Simulation summary

DFT-PBE predicts that rhombohedral BaTiO3 (R3m) (+2% biaxial strain in the (0001) plane) has a relative change in the (0001) interplanar spacing of -0.409 %.

DFT-PBEsol predicts that BiFeO3 (R3c) (-1% biaxial strain in the (0001) plane) (remark: not the ground state) has a relative change in the (0001) interplanar spacing of 1.007 %.

DFT-PBE gives C<sub>2</sub>SiTaTi<sub>2</sub> (P6<sub>3</sub>mc) ((0001) biaxial strain, ε = +0.75%) a relative change in the (0001) interplanar spacing of -0.640 %.

DFT-PBEsol gives intermetallic Co<sub>2</sub>PtNi<sub>2</sub> (R-3m) ((0001) biaxial strain, ε = +0.8%) a relative change in the (0001) interplanar spacing of -0.498 %.

rev-vdW-DF2 predicts that Sc2Ge2Te5 (P-3m1) (-0.8% biaxial strain in the (0001) plane) has a relative change in the (0001) interplanar spacing of 0.552 %.

DFT (LDA) predicts that MgBi<sub>2</sub>TiO<sub>6</sub> (magnesium bismuth titanium oxide) (R3) ((0001) biaxial strain, ε = -0.8%) has a relative change in the (0001) interplanar spacing of 0.629 %.

PBE+D3(BJ) predicts that In2Ga2SSe3 (R3m) (-1.6% biaxial strain in the (0001) plane) has a relative change in the (0001) interplanar spacing of 1.103 %.

DFT-PBE gives BNb<sub>4</sub>PTe<sub>2</sub> (P-3m1) ((0001) biaxial strain, ε = -1.5%) a relative change in the (0001) interplanar spacing of 1.744 %.

DFT-PBEsol predicts that alpha-quartz SiO2 (P3121) (-1% biaxial strain in the (0001) plane) has a relative change in the (0001) interplanar spacing of 0.203 %.

DFT-PBEsol predicts that paraelectric LN (R-3c) ((0001) biaxial strain, ε = +1.5%) has a relative change in the (0001) interplanar spacing of -1.069 %.

DFT-PBEsol gives ordered Cd<sub>0.5</sub>Zn<sub>0.5</sub>S<sub>0.75</sub>Se<sub>0.25</sub> (P3m1) ((0001) biaxial strain, ε = +1.5%) a relative change in the (0001) interplanar spacing of -1.091 %.

DFT-PBEsol predicts that wurtzite SiGe (P63mc) (-0.8% biaxial strain in the (0001) plane) has a relative change in the (0001) interplanar spacing of 0.247 %.